Calculated properties

We ran PET-OMAD-S+D3(BJ) (machine-learned potential) on MgZn5Se6 [Pmm2] and found that its B0 is 64 GPa.
When scheelite-type AgTcO4 [I41/a] is calculated with PBEsol, the B0 is 51 GPa.
When the copper mercury gallium telluride CuHg₂GaTe₄ [I4̄2m] is calculated with LDA, the B0 is 53 GPa.
We ran PBEsol on Sn₂In₃GeSb₃ [R3] and found that its B0 is 44 GPa.
When ZrSeS₄ [P2/m] is calculated with rVV10, the B0 is 37 GPa.
We ran SevenNet-l3i5 (machine-learned potential) on the Sr-Mg-In-Al compound SrMgInAl₂ [Imm2] and found that its B0 is 42 GPa.
We ran PBEsol on the titanium niobium aluminum carbide Ti₂NbAlC₂ [P6₃mc] and found that its B0 is 181 GPa.
When Hf2SiB6 [P6/mmm] is calculated with HSE06, the B0 is 199 GPa.
We ran PBEsol on ordered Sr₀.₅Ca₀.₅WO₄ [I4̄] and found that its B0 is 76 GPa.
We ran PET-MAD-S 1.6 (machine-learned potential) on the strontium hafnium vanadium oxide SrHfV₂O₈ [P3̄m1] and found that its B0 is 74 GPa.
We ran PET-OMAD-S (machine-learned potential) on the zinc indium aluminum selenide ZnInAlSe₄ [I4̄] and found that its B0 is 36 GPa.
We ran PET-OMat-S (machine-learned potential) on the lanthanum ruthenium zinc boride LaRuZnB₂ [I4̄m2] and found that its B0 is 113 GPa.
We ran SevenNet-l3i5 (machine-learned potential) on CaCu3B2 [P6/mmm] and found that its B0 is 161 GPa.
We ran LDA+SOC on the scandium yttrium aluminum nitride Sc₂YAlN₄ [P3m1] and found that its B0 is 153 GPa.
When Li₂GeS₃ [Imm2] is calculated with PET-OMAD-S (machine-learned potential), the B0 is 37 GPa.
When BeZnSn2As4 [I-4] is calculated with PBEsol, the B0 is 64 GPa.
When ordered Mg₀.₅Zn₀.₅Cu [Fm3̄m] is calculated with PET-OMAD-S (machine-learned potential), the B0 is 93 GPa.
When the titanium zinc aluminum silicide Ti₃ZnAl₃Si₂ [P6̄2m] is calculated with PBEsol, the B0 is 129 GPa.
When the strontium arsenide Sr₃As₂ [P3̄m1] is calculated with LDA, the B0 is 41 GPa.
We ran PBEsol on Be₂CdS₂Se [Imm2] and found that its B0 is 77 GPa.
When ordered Na₀.₅Li₀.₅SnI₃ [R3] is calculated with HISS+SOC, the B0 is 8 GPa.
We ran HSE12s on the Y-Rh-Al-Sn compound Y₃RhAl₃Sn₂ [P6̄2m] and found that its B0 is 87 GPa.
We ran r2SCAN on Na3AgAu2F6 [C2/m] and found that its B0 is 46 GPa.
When the lithium rhodium fluoride LiRhF₄ [Cmmm] is calculated with rVV10, the B0 is 64 GPa.
We ran PBEsol on the Ba-La-Cu-Sn compound BaLaCu₂Sn₂ [P3̄m1] and found that its B0 is 53 GPa.
When Sr2LaTaO6 [C2/m] is calculated with PBEsol, the B0 is 133 GPa.
We ran vdW-DF on the Sr-Ba-Al compound Sr₂BaAl [P4mm] and found that its B0 is 19 GPa.
We ran PBEsol on the tantalum titanium vanadium nitride TaTiVN₃ [P3] and found that its B0 is 288 GPa.
When the barium palladium platinum germanide Ba₂PdPtGe₆ [Amm2] is calculated with PBEsol, the B0 is 83 GPa.
We ran PBEsol on the scandium gallium nitride Sc₄Ga₃N₇ [R3̄m] and found that its B0 is 216 GPa.
When Zn₂Ba₂O₂SeTe [P3m1] is calculated with SevenNet-0 (machine-learned potential), the B0 is 48 GPa.
When the vanadium palladium silicide V₆PdSi [Pm3̄] is calculated with PET-OMAD-S (machine-learned potential), the B0 is 196 GPa.